| compound | case | functional | remark | log10 of the fractional coverage of physisorbed or chemisorbed intact molecules in equilibrium with the gas at 250 °C, not counting reactions |
|---|---|---|---|---|
| amorphous HfO₂ with 6.7 OH/nm² | dimethylbis(methylcyclopentadienyl)hafnium adsorbed on a full inhibitor layer of (dimethylamino)trimethylsilane (bound by SiMe3(NMe2) + H* → SiC3H9* + C2H7N; 2.5 per nm²), in-plane cell area 1.19 nm², pressure of the gas 10 Pa | transition-state theory on rev-vdW-DF2//r2SCAN+rVV10 | not checked against measurements; one patch of a glass that a learned potential made; with estimated vibrations | -9.1 |
| β-Si₃N₄(0001) slab carrying 6.0 OH and 6.0 NH surface groups per nm² | tetraisopropoxohafnium adsorbed, in-plane cell area 1.50 nm², pressure of the gas 10 Pa | transition-state theory on rev-vdW-DF2//r2SCAN+rVV10 | not checked against measurements; the slab has a lower form | -4.8 |
| amorphous SiO₂ with 4.1 OH/nm² | tricarbonyl(trimethylenemethane)ruthenium adsorbed on a full inhibitor layer of (dimethylamino)trimethylsilane (bound by SiMe3(NMe2) + H* → SiC3H9* + C2H7N; 2.8 per nm²), in-plane cell area 1.45 nm², pressure of the gas 10 Pa | transition-state theory on r2SCAN+rVV10 | not checked against measurements; one patch of a glass that a learned potential made; the slab has a lower form; with estimated vibrations | -9.4 |
| amorphous TiO2 with 4.1 OH per nm² | bis(ethylcyclopentadienyl)ruthenium adsorbed on a full inhibitor layer of acetic acid (bound by AcOH + OH* → C2H3O2* + H2O; 4.1 per nm²), 1.46 nm² cell, gas at 10 Pa | transition-state theory on HSE06-D3(BJ)//r2SCAN+rVV10 | not checked against measurements; one patch of a glass that a learned potential made; with estimated vibrations | -4.2 |